Computed values

transition-state theory on HSE06-D3(BJ)//r2SCAN+rVV10 run on amorphous HfO2 surface bearing 6.7 OH groups per nm², reaction O-[C3H7Cl2Si]* + HfCl4 → O-HfCl3* + [C3H7Cl2Si]Cl* at a full inhibitor layer of trichloro(propyl)silane (bound by Si(nPr)Cl3 + H* → SiC3H7Cl2* + HCl; 2.5 per nm²), less one molecule per cell,, 1.19 nm² cell, gas at 10 Pa (remark: not checked against measurements; an unconfirmed saddle; one patch of a glass that a learned potential made; the product can fall back, so it assumes a further step that takes 1 s; with estimated vibrations) finished: log10 of the net rate per site in s⁻¹, ignoring competing reactions (150 °C) = -16.5, log10 of the net rate per site in s⁻¹, ignoring competing reactions (250 °C) = -13.3, log10 of the net rate per site in s⁻¹, ignoring competing reactions (350 °C) = -11.2
transition-state theory on rev-vdW-DF2//r2SCAN+rVV10 run on hydroxylated rutile SnO2(110), with 4.7 terminal OH and 4.7 bridging OH per nm², reaction Ru(tmm)(CO)3 → Ru(tmm)(CO)2* + CO (Ru(tmm)(CO)3 = tricarbonyl(trimethylenemethane)ruthenium) at a full inhibitor layer of (dimethylamino)trimethylsilane (bound by SiMe3(NMe2) + H* → SiC3H9* + C2H7N; 2.3 per nm²), 1.29 nm² cell, gas at 10 Pa (remark: not checked against measurements; from a constrained structure, not a true saddle; sensitive to the slab's thickness; with estimated vibrations) finished: log10 of the rate constant of the reaction from the adsorbed state in s⁻¹ (250 °C) = -28.9
transition-state theory on rev-vdW-DF2//r2SCAN+rVV10 run on bare Mo(110), MoCl5 adsorbed on a full inhibitor layer of pinacolborane (bound by HBpin → BC6H12O2* + ½ H2; 2.6 per nm²), less one molecule per cell,, 1.54 nm² cell (remark: not checked against measurements; its electronic state is in doubt; with estimated vibrations) finished: log10 of the rate constant of molecular desorption in s⁻¹ (250 °C) = -46.6, log10 of the rate constant of molecular desorption in s⁻¹ (400 °C) = -32.1, log10 of the rate constant of molecular desorption in s⁻¹ (550 °C) = -23.0
HSE06-D3(BJ)//r2SCAN+rVV10 run on OH/H-terminated Si0.5Ge0.5(100) (Si-OH and Ge-H on every dimer, alternating from side to side along the row), reaction O-H* + HfCl4 → O-HfCl3* + HCl at a full inhibitor layer of (dimethylamino)trimethylsilane (bound by SiMe3(NMe2) + H* → SiC3H9* + C2H7N; 3.3 per nm²), less one molecule per cell,, 1.22 nm² cell (remark: not checked against measurements; one random arrangement of the alloy) finished: transition-state energy (relative to the separated reactants) = -0.40 eV, activation barrier (from the adsorbed state) = 0.87 eV, shift of the transition-state energy by the inhibitor (inhibited less uninhibited surface, each at its best site) = 0.19 eV, reaction energy (from the separated reactants to the adsorbed products) = -0.55 eV, reaction energy (from the separated reactants to the separated products) = -0.33 eV
transition-state theory on rev-vdW-DF2//r2SCAN+rVV10 run on clean (110) facet of W, (tert-butyl)(dimethylamino)dimethylsilane adsorbed, 1.13 nm² cell, gas at 10 Pa (remark: this method missed its lab check on desorption) finished: log10 of the equilibrium fractional coverage by the intact molecule, ignoring reactions (250 °C) = -7.0
transition-state theory on ωB97M-V//r2SCAN+rVV10 run on dehydrated a-SiO2 (1.4 free OH nm⁻², strained and exposed Si), reaction O-H* + RuCp2 → O-Ru(C5H5)* + CpH (RuCp2 = bis(cyclopentadienyl)ruthenium), 1.45 nm² cell, gas at 10 Pa (remark: not checked against measurements; one patch of a glass that a learned potential made; the slab has a lower form) finished: Arrhenius activation energy of desorption of the gaseous product (250 °C) = 1.31 eV, log10 of the rate constant of desorption of the gaseous product in s⁻¹ (250 °C) = 5.9
transition-state theory on ωB97M-V//r2SCAN+rVV10 run on amorphous Ta2O5 with 4.7 OH per nm², carrying the product of O-H* + MoO2Br2 → O-MoO2Br* + HBr, reaction MoO2Br* + H2 → MoHO2* + HBr, 1.27 nm² cell, gas at 10 Pa (remark: not checked against measurements; one patch of a glass that a learned potential made; the adsorbed and transition states count from slightly different forms of the surface; the precursor's own reaction is doubtful; the slab has a lower form) finished: log10 of the net rate per site in s⁻¹, ignoring competing reactions (150 °C) = -16.7, log10 of the net rate per site in s⁻¹, ignoring competing reactions (250 °C) = -13.0, log10 of the net rate per site in s⁻¹, ignoring competing reactions (350 °C) = -10.5, log10 of the net rate per site in s⁻¹, ignoring competing reactions (450 °C) = -8.7
transition-state theory on r2SCAN+rVV10 run on clean TiN (100) facet, dicarbonyl(methylcyclopentadienyl)(nitrosyl)molybdenum adsorbed on a full inhibitor layer of aniline (bound by aniline → C6H6N* + ½ H2; 4.5 per nm²), 1.78 nm² cell, gas at 10 Pa (remark: not checked against measurements; its electronic state is in doubt; with estimated vibrations) finished: log10 of the equilibrium fractional coverage by the intact molecule, ignoring reactions (250 °C) = -9.8
optB88-vdW//r2SCAN+rVV10 run on clean (0001) facet of Ru, reaction HfCl4 → HfCl3* + Cl* at a full inhibitor layer of 1-hexene (bound by BuCHCH2 → C6H11* + ½ H2; 4.4 per nm²), less one molecule per cell,, 1.57 nm² cell (remark: not checked against measurements; the inhibitors move aside, over an unknown barrier) finished: reaction energy (from the separated reactants to the adsorbed products) = -0.96 eV
r2SCAN+rVV10 run on amorphous MoO3 with 4.1 OH/nm² (model of the native oxide on Mo), reaction C6H11* + H2O → C6H12O + H* at a full inhibitor layer of 3-hexyne (bound by hexyne + H* → C6H11*; 2.7 per nm²), 1.46 nm² cell (remark: an unconfirmed saddle; one patch of a glass that a learned potential made) finished: lower bound on the transition state's imaginary frequency = 42 cm-1
transition-state theory on optB88-vdW//r2SCAN+rVV10 run on bare Cu(111), reaction Ru(EtCp)2 → C14H17Ru* + H* (by C-H scission; Ru(EtCp)2 = bis(ethylcyclopentadienyl)ruthenium) at a full inhibitor layer of imidazole (bound by imidazole → C3H3N2* + ½ H2; 6.1 per nm²), less one molecule per cell,, 1.48 nm² cell, gas at 10 Pa (remark: not checked against measurements; with estimated vibrations) finished: Arrhenius activation energy of the reaction from the adsorbed state (250 °C) = 2.11 eV, log10 of the rate constant of the reaction from the adsorbed state in s⁻¹ (250 °C) = -6.4, log10 of the reverse rate constant in s⁻¹ (250 °C) = 4.6, log10 of the reaction probability per collision (250 °C) = -17.4
transition-state theory on rev-vdW-DF2//r2SCAN+rVV10 run on amorphous Al2O3 with 7.2 OH per nm², reaction [C6H6N]* + GaCl3 → Cl* + [C6H6N]GaCl2 at a full inhibitor layer of aniline (bound by aniline + OH* → C6H6N* + H2O; 4.5 per nm²), less one molecule per cell,, 1.11 nm² cell, gas at 10 Pa (remark: not checked against measurements; from a constrained structure, not a true saddle; one patch of a glass that a learned potential made; the slab has a lower form; with estimated vibrations) finished: log10 of the net rate per site in s⁻¹, ignoring competing reactions (150 °C) = 1.0, log10 of the net rate per site in s⁻¹, ignoring competing reactions (250 °C) = 0.5, log10 of the net rate per site in s⁻¹, ignoring competing reactions (350 °C) = 0.2